{"formula": "triclinic Ti4Ta4CrMo", "sg": "P-1", "xc": "hybrid DFT (HSE06)", "calculated VBM–CBM gap [eV]": 0.00}
{"formula": "tetragonal In4P2BiSb", "sg": "P-4m2", "xc": "hybrid DFT (HSE06)", "V/N [Å3/atom]": 30.8}